Ga2SnBi (P21/m) / r²SCAN+rVV10 / intraband plasma frequency 7.64 eV / root-mean-square Fermi velocity 11.5 ×10⁵ m/s / product of resistivity and mean free path 10.2 ×10⁻¹⁶ Ω m² / lowest plasma frequency ω_p 7.14 eV / ħω_p (max) 8.12 eV / resistivity scaling figure of merit ρλ for the best axis 9.17 ×10⁻¹⁶ Ω m²
Ca2Ir5InSi2 (P4/mbm, no. 127) / r2SCAN / intraband plasma frequency 3.71 eV / root-mean-square Fermi velocity 5.45 ×10⁵ m/s / product of resistivity and mean free path 20.3 ×10⁻¹⁶ Ω m² / lowest plasma frequency ω_p 2.75 eV / ħω_p (max) 5.12 eV / resistivity scaling figure of merit ρλ for the best axis 10.9 ×10⁻¹⁶ Ω m²